| Crystal | Case | Method | Remark | d33,f (clamped film, out-of-plane) [pm/V] |
|---|---|---|---|---|
| wz-ZnO with a cation-site Cd concentration of 25% | (0001) thin film under 0% biaxial strain, one quasirandom Zn36Cd12O48 supercell, monodomain state | PBEsol | the same calculation in r2SCAN+rVV10 missed its lab check; the gap is narrow, which makes responses unsure | 7.46 |